DFT results

CrMn2Ni [P4/mmm], +1.5% uniaxial strain along [100] by LAK => theoretical energy band gap 0.00 eV
Co$_{3}$InC [Pm$\bar{3}$m, cubic] by DFT (LDA) => theoretical energy band gap 0.00 eV